With PBEsol+D3(BJ), we obtain for RbAgF6 (R-3) (remark: doubtful) a mean electron mass of 5.83 electron masses. With DFT-r2SCAN, we obtain for a two-dimensional (2D) nanosheet of Mo₂S₂SeTe a mean electron mass of 0.53 electron masses. With DFT-PBEsol, we obtain for Lu3CuSnSe7 (P63) a mean electron mass of 0.35 electron masses. Calculations on F₆TiV (I4/mmm) with DFT-PBEsol (remark: doubtful) yield a mean electron mass of 1.05 electron masses. Calculations on SrCaSe4 (P4/nbm) with DFT-PBEsol yield a mean electron mass of 0.38 electron masses. Calculations on AsBaCdF (P4/nmm) (ε_[001] = -1.5%, uniaxial) with DFT-r2SCAN yield a mean electron mass of 0.25 electron masses. Calculations on Al₅PSb₄ (I-4) (at a pressure of 1.5 GPa) with DFT-PBEsol (remark: doubtful) yield a mean electron mass of 0.32 electron masses. Calculations on GeTiO4 (C2) (on the lattice of GeSiO4) with DFT-PBEsol yield a mean electron mass of 1.72 electron masses. With DFT-HSE06, we obtain for As₅B₆Sb (Pm) (remark: doubtful) a mean electron mass of 0.28 electron masses. With DFT-HSE06, we obtain for KLaS₂Se₂Si (P2₁) a mean electron mass of 1.37 electron masses. Calculations on carbon ditelluride (CTe₂) (Pbcn) with DFT-r2SCAN (remark: doubtful) yield a mean electron mass of 0.73 electron masses. Calculations on AsBeP (Pna2₁) with DFT-HSE06 yield a mean electron mass of 0.42 electron masses.